WNbP₂Br₂ (P6̄m2) was studied in LDA, where its density of states within about 0.2 eV of the Fermi level equals 0.650 states/eV per atom.
Ni3Au (Imm2) (+1.5% biaxial strain in the (010) plane) was studied in PBEsol, where its density of states within about 0.2 eV of the Fermi level equals 1.751 states/eV per atom, its mean Fermi velocity equals 1.681 10⁵ m/s, its spin polarisation near the Fermi level equals -76.65 %, its largest spin moment on one atom equals 0.568 μB, its energy relative to the unstrained cell equals 6.127 meV/atom and its mean in-plane stress, positive in tension equals 4.851 GPa.
CuHg₃S₄ (copper mercury sulfide) (Pmm2) (-1% biaxial strain parallel to (010)) was studied in PBEsol, where its density of states within about 0.2 eV of the Fermi level equals 0.388 states/eV per atom, its energy relative to the unstrained cell equals 1.409 meV/atom and its mean in-plane stress, positive in tension equals -0.907 GPa.
Within r2SCAN, FeB-type HfSi (+2% [100] uniaxial strain) is found to have a density of states within about 0.2 eV of the Fermi level of 0.216 states/eV per atom, an energy relative to the unstrained cell of 3.899 meV/atom and a uniaxial stress, positive in tension of 3.765 GPa.
VNiSi (F-43m) was studied in WC, where its density of states within about 0.2 eV of the Fermi level equals 1.332 states/eV per atom, its mean Fermi velocity equals 1.412 10⁵ m/s, its spin polarisation near the Fermi level equals 78.66 % and its largest spin moment on one atom equals 0.728 μB.
Within r2SCAN, HfCoIrSi₂ (hafnium cobalt iridium silicide) (Cmme) is found to have a density of states within about 0.2 eV of the Fermi level of 0.342 states/eV per atom, a spin polarisation near the Fermi level of 4.67 % and a largest spin moment on one atom of 0.467 μB.
Within TPSS, ordered Zr₀.₂₅Ti₀.₇₅Si (Pmm2) is found to have a density of states within about 0.2 eV of the Fermi level of 0.483 states/eV per atom.
TiHfCN (P4/mmm) (-1% biaxial strain parallel to (001)) was studied in MS2, where its density of states within about 0.2 eV of the Fermi level equals 0.262 states/eV per atom, its mean Fermi velocity equals 7.406 10⁵ m/s, its energy relative to the unstrained cell equals 5.251 meV/atom and its mean in-plane stress, positive in tension equals -7.485 GPa.
Experimentally, Ag (Fm-3m) has a shear modulus of 27 GPa (approximate), a Young's modulus of 83 GPa (polycrystal, annealed, commercial purity), a C11 of 124 GPa (fcc, 298 K) and a C12 of 91.5 GPa (single crystal, 293 K, ultrasonic). fcc Ag was studied in PBE, where its density of states within about 0.2 eV of the Fermi level equals 0.275 states/eV per atom, its mean Fermi velocity equals 13.92 10⁵ m/s, its shear modulus (Hill average) equals 27.21 GPa, its Young's modulus (Hill average) equals 74.24 GPa, its elastic constant C11 equals 110.8 GPa and its elastic constant C12 equals 81.53 GPa.
Within r2SCAN, WVS₄ (tungsten vanadium sulfide) (P6̄m2) is found to have a density of states within about 0.2 eV of the Fermi level of 0.139 states/eV per atom, a spin polarisation near the Fermi level of -57.63 % and a largest spin moment on one atom of 0.964 μB.
ordered Si₁.₅Ge₀.₅C (Imm2) (+1.6% [100] uniaxial strain) was studied in PBEsol, where its density of states within about 0.2 eV of the Fermi level equals 0.129 states/eV per atom and its uniaxial stress, positive in tension equals 3.289 GPa.
WCrN (P4/nmm) (-1% uniaxial strain along [110]) was studied in PBE, where its density of states within about 0.2 eV of the Fermi level equals 0.521 states/eV per atom, its energy relative to the unstrained cell equals 2.091 meV/atom and its uniaxial stress, positive in tension equals -6.178 GPa.